Calculations on an isolated Pb adatom on Al(111) with RPBE (remark: the same calculation in r2SCAN+rVV10 missed its lab check on metal adatoms) yield an adsorption energy from the free atom (negative if bound) of -2.551 eV.
Calculations on the gas-phase reaction Hf(N(CH3)2)3Cp + HOSiH2OSiH2OH → Hf(OSiH2OSiH2OH)(N(CH3)2)2Cp + HN(CH3)2 (path: direct proton transfer from the second OH; second reactant: a molecular model of a pair of neighbouring silanols; surface modeled: silica) with transition-state theory with Eckart tunneling on PBE0-D3(BJ)//ωB97X-D3(BJ) (remark: not checked against measurements; overstated, as the saddle lies below the reactants) yield a log10 of the rate constant in cm³ molecule⁻¹ s⁻¹ (100 °C, high-pressure limit) of -11.5, a log10 of the rate constant in cm³ molecule⁻¹ s⁻¹ (200 °C, high-pressure limit) of -13.0, a log10 of the rate constant in cm³ molecule⁻¹ s⁻¹ (300 °C, high-pressure limit) of -13.9 and a log10 of the rate constant in cm³ molecule⁻¹ s⁻¹ (400 °C, high-pressure limit) of -14.5.
Calculations on a single Ni adatom at an A step (with a square microfacet) of Rh(111) with PBEsol (remark: the same calculation in r2SCAN+rVV10 missed its lab check on metal adatoms) yield an adsorption energy at the step's foot, from the free atom (negative if bound) of -5.327 eV.
Calculations on an isolated slab with 6 metal-atom layers built from bulk P21/c HfO2 in the (-111) orientation (1 substitutional Mg (Hf site, second cation layer) and 1 V_O per 44 Å² supercell, clean slab) with r2SCAN on r2SCAN+rVV10 geometries (remark: the same calculation in r2SCAN+rVV10 missed its lab check; includes a move of the O vacancy to the surface) yield a segregation energy from the film's middle (negative if favorable) of -0.673 eV per Mg.
With HSE06 on r2SCAN geometries, we obtain for Ge-substituted AlSb (F-43m, Sb-site dopant fraction 6.25%, dopant concentration 1.1×10²¹ cm⁻³) (neutral dopant repeated periodically, cell clamped at the dopant-free r2SCAN+rVV10 lattice, SO coupling ignored) (remark: this method missed its lab check) a calculated change in the band gap (undoped host with as many holes in jellium) of 0.010 eV, an optical effective mass (undoped host with as many holes in jellium) of 0.437 m_e and a unscreened plasma energy (undoped host with as many holes in jellium) of 1.84 eV.
With r2SCAN+rVV10, we obtain for one V atom on free-standing monolayer 1T-TiS2 with one S vacancy in the upper face (where it lands from above) (remark: this method missed its lab check) a height above the sheet's mid-plane of 2.05 Å.
Calculations on Mn migration by the vacancy mechanism in IrAl [Pm-3m] (on Ir's site, paired with a vacancy of Ir) with r2SCAN (remark: not checked against measurements; the ideal crystal is unstable in this method; an upper bound; activation energies built on it missed their lab check) yield a migration barrier (in all three dimensions) of 4.87 eV and a top of the highest hop in which the guest moves (above the lowest guest-vacancy pair) of 2.32 eV.
Calculations on a Zn atom (bonded to 4 O; 3.48 Å from the defect) at an O vacancy (charge +2; the missing O was bonded to 2 In and 1 Zn; nearest metals In at 1.7 Å, In at 2.4 Å, Zn at 2.8 Å, Ga at 3.1 Å and Zn at 3.5 Å) in In-Ga-Zn oxide (amorphous, 2:1:2 metal atomic ratio) with LAK on r2SCAN geometries (remark: such values missed their lab check; a learned potential made the glass) yield a quadrupole coupling C_Q of ⁶⁷Zn of -14.3 MHz.
Calculations on a surface In atom (bonded to 4 O, and to Cl of the adsorbate; 1.6 Å below the adsorbate-free surface's top heavy atom) beside reacted HfCl4 (split into Cl3Hf (on In and O) and Cl (on In)) on hydroxylated (111) surface of bixbyite-type In2O3 with a bridging OH coverage of 3.4 nm⁻² (at a coverage of 0.56/nm²) with HSE06 ΔSCF on r2SCAN+rVV10 geometries (remark: its lab check passed, but had no case like this; its calibration, in a metal, may not carry over; other products may be lower) yield a core-level In 3d5/2 binding energy (from the vacuum level of the adsorbate-free surface, calibrated to one measured line) of 448.80 eV.
Calculations on aqueous Zr-O scission with H2O2 as the etching species (no O-O cleavage, Zr(OH)F2-OZr(OH)3 cluster for ZrO2) (with 3 extra explicit water molecules and 1 M etchant, route where the new group first attaches to the metal) with LC-ωPBE-D3(BJ)/SMD//B3LYP-D4 (remark: this method missed its lab check; includes the metal's uptake of water; the metal may hold too few waters; forms with a further bridge, which can be much lower, were left out) yield a Gibbs energy of the fourth transition state relative to the separated reactants (Zr-O breaks, 25 °C) of -53.6 kJ/mol and a Gibbs energy of the product complex relative to the separated reactants (25 °C) of -84.0 kJ/mol.
With RPBE//r2SCAN+rVV10, we obtain for the etch step *NH2 + *NH → *N + NH3(g) (NH3 forming from NH2 and a neighbouring NH; once the site has reacted with 3 HCl) on bare cubic TaN(100), distorted (1.54 nm² slab cell) (remark: not checked against measurements; a higher saddle may lie on the way; its electronic state is in doubt; other bonds change too; the ideal slab's distortion is peculiar to this cell; the initial surface may have a lower form; the reference surface relaxed to a lower form; the saddle covers only a later part of the step; the saddle covers only part of the step) a reverse barrier (from the adsorbed products) of 1.32 eV.
With PBEsol, we obtain for an adsorbed zinc cluster of 3 atoms on clean TiN(100) (lowest-energy isomer identified, without surface reaction) (remark: the same calculation in r2SCAN+rVV10 missed its lab check) a binding energy per atom against isolated adatoms (positive if bound) of 0.35 eV, an energy to detach one atom as an isolated adatom of 0.66 eV, an energy per atom relative to the bulk metal of 0.92 eV and a binding energy per atom against free atoms (positive if bound) of 0.66 eV.